Computed values

At the PBEsol level, the (0001) surface of Mg2In7 (P-31m) (14.6 Å film) (remark: doubtful: the k-mesh, or the interpolation on it, may be too coarse) shows a density of states within about 0.2 eV of the Fermi level of 0.411 states/eV per atom. At the HSE06 level, the (10-10) surface of Zr3FeAl3Si2 (P-62m) (17.1 Å film) shows a density of states within about 0.2 eV of the Fermi level of 0.334 states/eV per atom.